{"compound": "CNTaW(11-20) slab", "space_group": "P-6m2, #187", "system": "7.3 Å thick film", "method": "optB88-vdW", "work function φ [eV]": 4.83}
{"compound": "PtY3Zn2(10-10) slab", "space_group": "P-3m1, #164", "system": "8.5 Å thick film", "method": "DFT-PBEsol", "work function φ [eV]": 3.49}